Calculated properties

[DFT (PBEsol)] CaRh3SiGe (space group #187): volume = 16.3 Å^3/atom
[r2SCAN meta-GGA] Ba6SiGeO2 (space group #44), 2 GPa: volume = 29.6 Å^3/atom